First-principles data

Al1 Ga2 Te3 in C2/m by r²SCAN+rVV10 -> field gradient Vzz (Al) -2.33 ×10²¹ V/m², field gradient's asymmetry (Al) 0.12, quadrupole coupling size (Al) 8.25 MHz, highest NQR line (Al) 2.47 MHz
Y4RuIr2 in R-3m by r2SCAN meta-GGA -> calculated band gap 0.00 eV
C17H11NO in P-1 by r²SCAN + SOC -> r2SCAN gap with the coupling 2.28 eV
H4 K2 Li1 Rb1 in Cmcm by r2SCAN meta-GGA -> nearest neighbours (Li–H) 1.86 Å, nearest neighbours (K–H) 2.67 Å, nearest neighbours (Rb–H) 3.03 Å